Computed values

Q: What does PET-OMat-S (machine-learned potential) give for CuTiHf [#107] (+3% axial strain along [100] at fixed cross-section) (remark: without LO-TO splitting)?
A: The highest optical phonon frequency at Γ is 232 cm⁻¹.